Simulation summary

HSE06 gives ZrNb2Cd (P42/mmc) a computed band gap of 0.00 eV.
r2SCAN predicts that ScAu (Pmma) has a computed band gap of 0.00 eV. In experiments on ScAu (CsCl type, Pm-3m), the band gap is 0 eV (a metal, no gap).
PBEsol gives KRbBr2F2 (Cmme) (superlattice, 2/2 stacking) a computed band gap of 2.06 eV.
HSEsol predicts that BaSrS6 (C2) (superlattice, 1/1 stacking) has a computed band gap of 2.14 eV.
HSE06 gives CaLaTeSe (P4mm) (superlattice, 4/4 stacking) a computed band gap of 0.00 eV.
RS-DDH+SOC predicts that tetragonal zirconium(IV) oxide has a computed band gap of 6.04 eV. When it is measured, the band gap is 5.8 eV (tetragonal).
PBEsol gives SrAg2Al (Cmcm) a computed band gap of 0.00 eV.
LDA predicts that VCoNiSi3 (R3m) has a computed band gap of 0.42 eV.
HSEsol predicts that MgLa2N2 (I4/mmm) has a computed band gap of 0.00 eV.
HSE06 gives HfZrNb4N2 (P4mm) (1 + 1 superlattice) a computed band gap of 0.00 eV.
LDA gives ZnCdS2 (P4/mmm) (superlattice, 1/1 stacking) a computed band gap of 0.00 eV.
HSE03 gives B1 zinc monosulfide a computed band gap of 0.52 eV. Measurements on ZnS (β, zincblende, F-43m) find a band gap of 3.84 eV.
HSE06 predicts that AlInB4 (Pmma) (2 + 2 superlattice) has a computed band gap of 0.00 eV.
PBEsol predicts that Ir2Co3 (I4/mmm) has a computed band gap of 0.00 eV.
HSE06 predicts that La4MgAgPb2 (P4/mmm) (superlattice, 1/1 stacking) has a computed band gap of 0.00 eV.
r2SCAN+D4 gives CsAuSeS (Pmc21) (superlattice, 2/2 stacking) a computed band gap of 1.23 eV.
HSE06 predicts that Fe2KSe2 (I4/mmm) has a computed band gap of 0.00 eV.
HSE06 predicts that strontium titanium trioxide (Amm2) has a computed band gap of 3.40 eV. Experiment gives SrTiO3 (perovskite) a band gap of 3.2 eV (approximate value).
HSE06 predicts that CsRbKCu3AsP (R3m) (superlattice, 1/1 stacking) has a computed band gap of 2.08 eV.
LDA predicts that W3Ge (Pm-3n) has a computed band gap of 0.00 eV.
LAK gives In2NbVO8 (C2/m) (superlattice, 2/2 stacking) a computed band gap of 3.58 eV.
PBE0 predicts that Cs2PdBiSb (Amm2) (superlattice, 1/1 stacking) has a computed band gap of 1.82 eV.
MS0 predicts that ZnCdSb2P2 (Pm) (superlattice, 1/1 stacking) has a computed band gap of 0.00 eV.
OFR2 predicts that TiMoMgC (P63mc) has a computed band gap of 0.00 eV.
rVV10 predicts that NbMoB4 (P6/mmm) (2 + 2 superlattice) has a computed band gap of 0.00 eV.
DD-RSH-CAM predicts that SrCaO2 (R-3m) (superlattice, 1/1 stacking) has a computed band gap of 6.43 eV.
PBEsol predicts that D03 TaW3 has a computed band gap of 0.00 eV.
HSE06 predicts that CaHfSb2 (R-3m) has a computed band gap of 0.00 eV.
HSE06+D3(BJ) gives TaSeS (Cm) a computed band gap of 0.00 eV. Measurements on TaSeS (phase not stated) find a band gap of 0 eV (a metal, no gap).
HSE06 predicts that a sheet of CoSe has a computed band gap of 0.00 eV.
HISS predicts that xenotime-type gadolinium(III) arsenate has a computed band gap of 6.96 eV.
TM predicts that bismuth antimonate (I41/a) has a computed band gap of 2.43 eV.